Formula; System; Theory; Remark; Result
wurtzite ZnO; complex formed by substitutional N on the O site and an interstitial H atom, charge 0, atom: O with 4 Zn at 1.97 to 1.99 Å, 2.8 Å from the defect; PBEsol ΔSCF on r2SCAN geometries; such values missed their lab check; core-level O 1s binding-energy shift (relative to the perfect crystal) -0.08 eV
gaseous TaCl4(OPh)⁻; doublet, anion of: tetrachloro(phenoxo)tantalum; ωB97X-D3(BJ); -; largest Cl-Ta-O angle 122 degrees